At the optPBE-vdW level, PtNiF₆ (space group #148) (remark: doubtful: the cell and its end members may not have kept one structure) shows a ΔH_mix relative to PtF₃ (R3̄c) and NiF₃ (R3̄c) of -152.8 meV per atom.